tetragonal Ca₂Pd₃Bi₄ (#139); r2SCAN+rVV10; Pd 4d electron count per atom (filled states) 9.4; normalized first moment of the occupied Pd 4d projected density of states about EF -3.18 eV; Bi 6s electron count per atom (filled states) 1.8; normalized first moment of the occupied Bi 6s projected density of states about EF -11.20 eV; Bi 6p electron count per atom (filled states) 3.6; normalized first moment of the occupied Bi 6p projected density of states about EF -3.01 eV
rhombohedral Mn₃Ni₄Zn (#166); r2SCAN; average Bader volume of Mn 11.0 Å3; average Bader volume of Ni 13.2 Å3; average Bader volume of Zn 11.7 Å3